DFT results

formula & symmetry & system & functional & longest Ga bond length in the first coordination shell [angstrom] & out-of-plane strain ε⊥ for the (001) orientation [%] \\
\hline
In2GaAlO6 & Cm & (001) in-plane biaxial strain of +3% & GGA-PBE & 2.287 & -1.216 \\